DFT results

crystal & symmetry & system & functional & result \\
\hline
Ti$_{3}$Nb$_{2}$N$_{5}$(110) slab & I4/mmm, No. 139 & 6.4 Å slab & DFT (PBEsol) & mean distance to the nearest neighbour 2.056 Å; distance between the film's outermost nuclei 4.585 Å; shortest distance between two atoms 1.974 Å \\
SbGaSe$_{2}$Te & R3m, No. 160 & 2D form, 2L & PBE+D3(BJ) & mean distance to the nearest neighbour 2.759 Å; height between the outermost atoms 16.08 Å; mean spacing of the layers 9.461 Å \\
indium monotelluride (InTe) & Fm$\bar{3}$m, No. 225 & (001) surface plane, 15.4 Å slab & DFT (PBEsol) & mean distance to the nearest neighbour 3.037 Å; distance between the film's outermost nuclei 12.89 Å; shortest distance between two atoms 2.978 Å \\
zinc-blende ZnO(110) slab & - & 6.4 Å slab & DFT (r2SCAN) & mean distance to the nearest neighbour 1.904 Å; distance between the film's outermost nuclei 4.855 Å; shortest distance between two atoms 1.859 Å \\
SnSSe & Pmn21 & sheet, 2 layers & PBE+D3(BJ) & mean distance to the nearest neighbour 2.627 Å; height between the outermost atoms 9.213 Å; mean spacing of the layers 5.970 Å \\
In2SeS & R3m & sheet, 3 layers & PBE+D3(BJ) & mean distance to the nearest neighbour 2.593 Å; height between the outermost atoms 21.62 Å; mean spacing of the layers 8.172 Å \\
Ge2SeTe & Pmc21 & sheet, 2 layers & r2SCAN+rVV10 & mean distance to the nearest neighbour 2.614 Å; height between the outermost atoms 8.836 Å \\
ordered PtGe$_{0.5}$Si$_{0.5}$(100) slab & Pmn2$_{1}$, No. 31 & 3.6 Å slab & DFT (LDA) & mean distance to the nearest neighbour 2.416 Å; distance between the film's outermost nuclei 2.939 Å; shortest distance between two atoms 2.380 Å \\
Ga$_{2}$Al$_{2}$As$_{3}$Sb(11$\bar{2}$0) slab & R3m, No. 160 & 8.2 Å slab & DFT (PBEsol) & mean distance to the nearest neighbour 2.465 Å; distance between the film's outermost nuclei 7.257 Å; shortest distance between two atoms 2.428 Å \\
AgCuBr2 & R3m & (11-20) surface, 6.3 Å film & DFT (PBE) & mean distance to the nearest neighbour 2.465 Å; distance between the film's outermost nuclei 4.909 Å; shortest distance between two atoms 2.315 Å \\
2H-tin(IV) sulfide & P$\bar{3}$m1, No. 164 & 2D form, number of layers: 1 & rVV10 & mean distance to the nearest neighbour 2.619 Å; height between the outermost atoms 2.988 Å; lattice constant a 3.725 Å \\
HfZrS$_{2}$TeSe & - & 2D form & DFT (PBEsol) & mean distance to the nearest neighbour 2.615 Å; height between the outermost atoms 3.838 Å; lattice constant a 7.361 Å; lattice constant b 12.82 Å; mean distance from Se to its 3 nearest neighbours 2.668 Å; mean distance from Te to its 3 nearest neighbours 2.868 Å \\
zirconium ditelluride (ZrTe$_{2}$) & P$\bar{3}$m1, No. 164 & 2D form, 2L & PBE+D3(BJ) & mean distance to the nearest neighbour 2.886 Å; height between the outermost atoms 10.25 Å; mean spacing of the layers 6.582 Å \\
MoReS$_{4}$ & C2/m, No. 12 & 2D form, number of layers: 1 & PBE+D3(BJ) & mean distance to the nearest neighbour 2.391 Å; height between the outermost atoms 3.306 Å; lattice constant a 3.100 Å; lattice constant b 5.490 Å \\
lithium zinc phosphide (LiZnP) & F$\bar{4}$3m, No. 216 & (110) surface plane, 10.2 Å slab & DFT (PBE) & mean distance to the nearest neighbour 2.441 Å; distance between the film's outermost nuclei 8.520 Å; shortest distance between two atoms 2.366 Å \\
Si$_{2}$CGe(11$\bar{2}$0) slab & P3m1, No. 156 & 6.8 Å slab & DFT (PBEsol) & mean distance to the nearest neighbour 1.990 Å; distance between the film's outermost nuclei 6.761 Å; shortest distance between two atoms 1.821 Å \\
stannic oxide (SnO$_{2}$) & - & thin film exposing the (100) face, ca. 12 Å thick, outermost oxygen exchanged for selenium & DFT (PBEsol) & mean distance to the nearest neighbour 2.126 Å; height between the outermost atoms 13.31 Å; distance from a replaced site to the nearest atom of the rest of the film 2.538 Å \\
BaPbS2 & R-3m & (11-20) surface, 4.3 Å film & DFT (PBEsol) & mean distance to the nearest neighbour 2.730 Å; distance between the film's outermost nuclei 2.171 Å; shortest distance between two atoms 2.647 Å \\
Pb$_{3}$SSe$_{2}$(001) slab & Immm, No. 71 & 6.5 Å slab & DFT (PBE) & mean distance to the nearest neighbour 2.975 Å; distance between the film's outermost nuclei 4.231 Å; shortest distance between two atoms 2.918 Å \\
RuNi(110) slab & P4/mmm, No. 123 & 16.5 Å slab & DFT (PBE) & mean distance to the nearest neighbour 2.557 Å; distance between the film's outermost nuclei 14.55 Å; shortest distance between two atoms 2.505 Å \\
CaPd$_{2}$As$_{2}$(100) slab & I4/mmm, No. 139 & 6.4 Å slab & DFT (PBEsol) & mean distance to the nearest neighbour 2.572 Å; distance between the film's outermost nuclei 4.723 Å; shortest distance between two atoms 2.431 Å \\
MgSc$_{2}$Ga$_{2}$(100) slab & P4/mbm, No. 127 & 10.8 Å slab & DFT (r2SCAN) & mean distance to the nearest neighbour 2.733 Å; distance between the film's outermost nuclei 9.494 Å; shortest distance between two atoms 2.533 Å \\
β-tin(IV) nitride(0001) slab & - & 6.9 Å slab & DFT (PBEsol) & mean distance to the nearest neighbour 2.062 Å; distance between the film's outermost nuclei 7.337 Å; shortest distance between two atoms 2.046 Å \\
TiHfCN(11$\bar{2}$0) slab & R3m, No. 160 & 6.3 Å slab & DFT (PBEsol) & mean distance to the nearest neighbour 2.028 Å; distance between the film's outermost nuclei 4.694 Å; shortest distance between two atoms 1.967 Å \\
pyrite-type osmium diselenide(001) slab & - & 5.9 Å slab & DFT (PBEsol) & mean distance to the nearest neighbour 2.395 Å; distance between the film's outermost nuclei 4.411 Å; shortest distance between two atoms 2.384 Å \\
PtNiSi$_{2}$(100) slab & Pmn2$_{1}$, No. 31 & 3.5 Å slab & DFT (PBEsol) & mean distance to the nearest neighbour 2.241 Å; distance between the film's outermost nuclei 1.802 Å; shortest distance between two atoms 2.196 Å \\
niobium mononitride (NbN) & I4$_{1}$md, No. 109 & (110) surface plane, 7.1 Å slab & DFT (r2SCAN) & mean distance to the nearest neighbour 2.135 Å; distance between the film's outermost nuclei 6.043 Å; shortest distance between two atoms 2.100 Å \\
CoPdGeSi(110) slab & P4mm, No. 99 & 4.6 Å slab & DFT (PBE) & mean distance to the nearest neighbour 2.343 Å; distance between the film's outermost nuclei 2.532 Å; shortest distance between two atoms 2.217 Å \\
MgZr3 & - & (111) film, about 10 Å thick, with Ti for the outermost Mg & DFT (PBEsol) & mean distance to the nearest neighbour 2.954 Å; height between the outermost atoms 7.436 Å; distance from a replaced site to the nearest atom of the rest of the film 2.904 Å \\
monoclinic ordered In₀.₂₅Al₀.₂₅Ga₀.₅P (010) surface & Cm, No. 8 & 5.9 Å film & DFT (PBE) & mean distance to the nearest neighbour 2.377 Å; distance between the film's outermost nuclei 4.526 Å; shortest distance between two atoms 2.322 Å \\
TiTa(010) slab & Cmmm, No. 65 & 6.9 Å slab & DFT (PBEsol) & mean distance to the nearest neighbour 2.717 Å; distance between the film's outermost nuclei 4.398 Å; shortest distance between two atoms 2.708 Å \\
InGaZnO4 & R3m & (11-20) surface, 5.0 Å film & DFT (PBEsol) & mean distance to the nearest neighbour 1.935 Å; distance between the film's outermost nuclei 3.554 Å; shortest distance between two atoms 1.841 Å \\